Simulation summary

Ir(PF3)4 adsorbed on Ir(111) precovered with 5.0 P per nm², 1.61 nm² cell
functional: rev-vdW-DF2
shortest adsorbate-to-substrate Ir–P bond distance: 2.50 angstrom
maximum Ir-P bond length within the adsorbate: 2.25 angstrom
maximum F-P bond length within the adsorbate: 1.58 angstrom